At the MS2 level, GdZnPO [No. 166] shows a net magnetic moment μ of 1.75 μB per atom.

At the PBEsol level, BaCoSO [Cmcm] (spins alternating (100) planes) shows a density ρ of 5.551 g cm⁻³ and a ⟨d_NN⟩ of 2.224 Å.

According to PET-MAD-S 1.6 (machine-learned potential), Ti5Al2C3 MAX phase has an atomic volume of 13.2 Å^3/atom.

At the HSE06 level, half-Heusler YNiBi ((001) plane strained biaxially by +1.5%) shows a calculated bandgap of 0.22 eV.